Computed values

Crystal; System; Theory; Bond angle N-O-Si [degrees]
β-Si₃N₄; oxygen interstitial (Oᵢ), charge +1, C1 symmetry, atom: the defect's O, with 1 N and 1 Si as neighbours; r2SCAN meta-GGA; 131